crystal & case & theory & remark & result \\
\hline
Al(N(CH$_3$)$_2$)2Cl surface species on the (Al,Ir)-terminated IrAl(110) facet & - & rev-vdW-DF2 & - & shortest adsorbate-to-substrate Al–Ir bond distance 2.47 Å; shortest Al_ads–Al_surf distance 2.94 Å; shortest adsorbate-to-substrate N–Al bond distance 2.04 Å; adsorbate Al–N bond length 1.99 Å; longest intra-adsorbate C-N bond length 1.49 Å; adsorbate Al–Cl bond length 2.17 Å \\
AlEt3 adsorbed on bare Ir(111) & not dissociated, surface concentration 0.98E14 cm-2 & rev-vdW-DF2 & partly dissociated, with a bond stretched by over 18% & shortest Al(adsorbate)-Ir(surface) bond length 2.44 Å \\